DFT-r2SCAN gives Ca2Au4Al5 in Fmmm a small-sphere absorption in water over the 400–700 nm range of 18 μm²/μm³ and a small-sphere absorption in water over the 700–1350 nm range of 4.9 μm²/μm³.
r2SCAN+U gives CaLa2CoO6 in P-1 a site-resolved magnetic moment (Co) of 1.01 μB.
DFT-r2SCAN gives Cs4 Ge1 O4 in P1̄ a hole effective mass along a direction 15° from [111̄] of 7.0 m_0, a hole effective mass at 17° from the normal to the bc plane of 8.8 m_0 and a hole effective mass along a direction 7° from [011] of 16 m_0.
r2SCAN+rVV10 gives C₁₆H₁₁BrI₂Te in P1̄ a calculated band gap E_g of 2.03 eV.
DFT-r2SCAN predicts that Ga1 Ni1 Ta4 in I422 has an unscreened Drude plasma energy of 3.16 eV, a position of the lowest plasmon resonance of 20.21 eV, a solar absorptance of an opaque sample of 43 %, a T_lum (film thickness 10 nm) of 24 %, a hyperbolic bandwidth of 0.00 eV and a mean imaginary dielectric constant ε₂ due to interband transitions at wavelengths of 800 to 2500 nm of 44.
r2SCAN+rVV10 predicts that As4 Ba1 Sr1 in Pm (remark: metallic, and in good metals electrons carry most of the heat) has a K/μ of 2.12, a longitudinal speed of sound of 3.74 km s⁻¹, a shear-wave speed c_s of 2.02 km s⁻¹, an average sound velocity of 2.25 km s⁻¹, a θ_Debye of 223 K and a minimum lattice contribution to the thermal conductivity of 0.48 W m-1 K-1.
DFT-r2SCAN predicts that Am2 Cl1 F6 in C2/m has a saturation magnetisation μ_0M_s of 0.94 T and an electron spin polarisation at ε_F of 100 %.
DFT-r2SCAN gives Pd1 Ru1 Sc1 Zn1 in Pmmm a lightness (L*) of 78, a color coordinate a* of -1, a colour coordinate b* of 2 and a C* (CIELAB color) of 2.